In_Ni in δ-Ni₂Si(100) (Ni-terminated, 4.4 Å below the surface), c > a > b cell setting by RPBE on rescaled rev-vdW-DF2 geometries (remark: the same calculation in rev-vdW-DF2 missed its lab check on pure metals; the clean slab may be magnetic) → In-for-Ni substitutional energy with μ(In) = E(InH₃, gas) − (3/2)E(H₂, gas) and μ(Ni) = E(FM bulk Ni) per atom 0.87 eV
Cu atom occupying an Ru site in amorphous Ru₈₀P₂₀, site average by r2SCAN meta-GGA (remark: not checked against measurements; a learned potential made the glass) → E_sub (vs. bulk Cu and bulk Ru) 0.29 eV
O in place of one Co atom 3.8 Å below the Co/Si-terminated CoSi2(110) surface, O relaxes off the site by RPBE on rescaled rev-vdW-DF2 geometries (remark: the same calculation in rev-vdW-DF2 missed its lab check on pure metals) → substitutional formation energy (O from H₂O(g) − H₂(g), Co to ferromagnetic solid Co) 2.24 eV
one Nb atom filling a single Ru vacancy 4.3 Å beneath the Al-terminated (100) facet of RuAl by rev-vdW-DF2 (remark: this method missed its lab check on pure metals) → substitution energy of Nb for Ru relative to bulk Nb and bulk Ru 0.50 eV
P replacing one Rh atom at a depth of 0.5 Å in Si-terminated RhSi(011) (MnP structure), lattice constants ordered b < a < c, phosphorus displaced from the site upon relaxation by r²SCAN+rVV10 on rescaled rev-vdW-DF2 geometries (remark: the same calculation in rev-vdW-DF2 missed its lab check on pure metals) → substitutional impurity formation energy (μ_P set by gaseous PH₃ minus 3/2 H₂, μ_Rh by bulk solid Rh) 1.53 eV
one Pt atom filling a single Ir vacancy 0.8 Å beneath the Si-terminated (011) facet of IrSi, c > a > b cell setting by BEEF-vdW on rescaled rev-vdW-DF2 geometries (remark: the same calculation in rev-vdW-DF2 missed its lab check on pure metals) → substitution energy of Pt for Ir relative to bulk Pt and bulk Ir -0.41 eV, segregation energy relative to the equivalent site 3.5 Å below the surface (negative if this site is favored) -0.25 eV
Al/Rh-terminated RhAl(110) with one Rh atom 0.2 Å below the surface replaced by Ta by rev-vdW-DF2 (remark: this method missed its lab check on pure metals) → substitution energy of Ta for Rh relative to bulk Ta and bulk Rh 2.86 eV, segregation energy relative to the equivalent site 4.3 Å below the surface (negative if this site is favored) -0.69 eV
I in place of one Al atom 2.2 Å below the Al/Ir-terminated IrAl(110) surface by RPBE on rescaled rev-vdW-DF2 geometries (remark: the same calculation in rev-vdW-DF2 missed its lab check on pure metals; metastable, as the impurity lies over 1 eV lower away from the site) → energy to replace one aluminum atom with iodine, referred to gaseous HI less half a molecule of H₂ and to solid aluminum 6.63 eV, segregation energy relative to the equivalent site 4.4 Å below the surface (negative if this site is favored) -1.04 eV
Hf_Ta defect 2.2 Å below the Ta(110) surface by rev-vdW-DF2 (remark: this method missed its lab check on pure metals) → substitution energy of Hf for Ta relative to bulk Hf and bulk Ta 0.36 eV, segregation energy relative to the equivalent site 4.6 Å below the surface (negative if this site is favored) -0.01 eV
one sulfur atom incorporated on the aluminum sublattice in the outermost plane of the aluminum-terminated (110) face of Al₃Ti by RPBE on rescaled rev-vdW-DF2 geometries (remark: the same calculation in rev-vdW-DF2 missed its lab check on pure metals) → ΔE for host + H₂S(g) → host with S replacing one Al + H₂(g) + Al(s) -0.63 eV
fluorine replacing one molybdenum atom 4.6 Å below the tetragonal MoSi₂(110) surface terminated by molybdenum and silicon, F shifts off the site during geometry optimization by RPBE on rescaled rev-vdW-DF2 geometries (remark: the same calculation in rev-vdW-DF2 missed its lab check on pure metals) → energy to replace one molybdenum atom with fluorine, referred to gaseous HF less half a molecule of H₂ and to solid molybdenum 4.78 eV
N in place of one Mo atom in the top plane of the Mo(110) surface, N relaxes off the site by BEEF-vdW on rescaled rev-vdW-DF2 geometries (remark: the same calculation in rev-vdW-DF2 missed its lab check on pure metals; metastable, as the impurity lies lower away from the site) → substitutional impurity formation energy (μ_N set by gaseous NH₃ minus 3/2 H₂, μ_Mo by bulk solid Mo) 0.55 eV, segregation energy relative to the equivalent site 4.4 Å below the surface (negative if this site is favored) -2.00 eV